Computed values

Q: What does HISS give for the (311) surface of Pd3In [Pm-3m] (3.6 Å film) (remark: doubtful: it includes the strain energy of another functional's geometry)?
A: The surface energy γ is 1.46 J/m².

Q: What does DFT-PBEsol give for TaNb3As2P2(010) surface [Cm] (8.4 Å slab)?
A: The surface energy γ is 2.76 J/m².

Task: estimate the DFT-r2SCAN result for Pt substituting for Co (next to 6 Al and 6 Co) in Co2Cu5Al5 [P3m1] (25% Pt).
Answer: a-axis lattice constant 2.728 Å, ⟨d_NN⟩ (dopant site, 12-fold coordination) 2.682 Å and relative change in mean atomic volume 2.482 %

Q: What does r²SCAN+D3(BJ) give for Sr2ZnAl3 intermetallic [Cm]?
A: The electronic density of states near the Fermi level (within about 0.2 eV) is 0.376 states/eV per atom.

Q: What does DFT-r2SCAN give for a neutral nitrogen-site vacancy (VN) (site 1 of 4) in ordered Sc0.875Al0.125N [P2/m] (32-atom supercell)?
A: The average nearest-neighbor outward relaxation at the defect site is 0.064 Å and the maximum host-atom displacement is 0.074 Å.

Q: What does DFT (LDA) give for ordered Sn0.8Ge0.2Te(100) surface [I4] (14.7 Å slab) (remark: doubtful: it includes the strain energy of another functional's geometry)?
A: The surface energy γ is 0.36 J/m².

Task: estimate the DFT-HSE06 result for a neutral vanadium-site vacancy (v(V)) in kagome metal potassium vanadium antimonide (27-atom supercell).
Answer: electronic density of states near the Fermi level (within about 0.4 eV) 0.393 states/eV per atom

Q: What does DFT-r2SCAN give for a neutral selenium-site vacancy (VSe) (site 1 of 3) in Pb7S2Se5 [C2/m] (42-atom supercell)?
A: The average nearest-neighbor outward relaxation at the defect site is -0.113 Å and the maximum host-atom displacement is 0.153 Å.

Task: estimate the DFT-HSE06 result for the magnesium gallium arsenide MgGaAs [C2].
Answer: theoretical energy band gap 0.47 eV

Task: estimate the r²SCAN+D3(BJ) result for the niobium vanadium sulfide Nb3VS8 [Imm2] (remark: doubtful).
Answer: total magnetic moment per atom 0.29 μ_B/atom

Q: What does r²SCAN+D3(BJ)+SOC give for Sn2PtS6 [C2/m]?
A: The ΔE_f is -0.59 eV/atom.

Task: estimate the DFT-HSE06 result for the scandium hafnium zirconium nitride Sc3Hf2ZrN6 [C2/m].
Answer: electronic density of states near the Fermi level (within about 0.4 eV) 0.197 states/eV per atom